Computed values

GaTeCl [Pnnm] was studied in r2SCAN, where its total magnetic moment per atom equals 0.00 μB/atom.

hexagonal Ba3NiSi [P-6m2] was studied in r2SCAN+rVV10, where its total magnetic moment per atom equals 0.23 μB/atom.

hexagonal Eu2Ir2Br [P-6m2] was studied in r2SCAN (remark: the magnetic order is undecided), where its total magnetic moment per atom equals 2.57 μB/atom.

Within r2SCAN+rVV10, monoclinic B4O5S [P21/m] is found to have a total magnetic moment per atom of 0.00 μB/atom.

cubic LiPt2Sn [Fm-3m] was studied in PBE, where its total magnetic moment per atom equals 0.00 μB/atom.

Within r2SCAN, LaCuAs2 [C2/m] is found to have a total magnetic moment per atom of 0.00 μB/atom.

Gd2Co3P4 [P-4m2] was studied in r2SCAN (remark: the magnetic order is undecided), where its total magnetic moment per atom equals 1.63 μB/atom.

Within r2SCAN, NaVN2 [I-42d] is found to have a total magnetic moment per atom of 0.00 μB/atom.

monoclinic Tl2HfS3 [P21/m] was studied in r2SCAN+rVV10, where its total magnetic moment per atom equals 0.00 μB/atom.

Within r2SCAN+rVV10, tetragonal MnClF [P4/mmm] is found to have a total magnetic moment per atom of 0.00 μB/atom.

Within r2SCAN, orthorhombic barium pyroarsenate [Pnma] is found to have a total magnetic moment per atom of 0.00 μB/atom.

Within r2SCAN, monoclinic Rb2Re3Se6 [C2/c] is found to have a total magnetic moment per atom of 0.00 μB/atom.

Within r2SCAN+rVV10, Cs3Ir4Sn4 [I-43m] is found to have a total magnetic moment per atom of 0.00 μB/atom.

Within r2SCAN+U, monoclinic Hg2CrO5 [C2/m] is found to have a total magnetic moment per atom of 0.00 μB/atom.

Within r2SCAN+rVV10, tetragonal ThPt2Ge2 [P4/nmm] is found to have a total magnetic moment per atom of 0.00 μB/atom.

Within PBE, hexagonal LaIr3Al2 [P6/mmm] is found to have a total magnetic moment per atom of 0.00 μB/atom.